Computed values

* ScTbGe, slab model of the (001) surface, ~8 Å thick, outermost Tb replaced by Y: DFT (PBEsol) average nearest-neighbor distance ⟨dNN⟩ 2.940 Å, separation of the outermost nuclei along the surface normal 5.277 Å, substituent–host nearest-neighbor distance in the film 3.027 Å
* Co3Mn (space group I4/mmm, No. 139): PBEsol+DMFT maximum dynamically screened moment of a d shell in the paramagnetic state 1.729 μB, largest equal-time local magnetic moment of any d shell 2.597 μB, mass enhancement m*/m 2.504
* Al2Au3 (space group Pnma, No. 62), indium substituting for gold (next to 6 Al and 4 Au), 1-in-24 replacement: BEEF-vdW (remark: doubtful: it includes the strain energy of another functional's geometry) substitutional energy 1.28 eV
* SnIn3 (space group Pm-3m, No. 221), neutral tin-on-indium antisite, In-rich environment, 32 atoms per supercell: r2SCAN meta-GGA (remark: doubtful) E_form -0.17 eV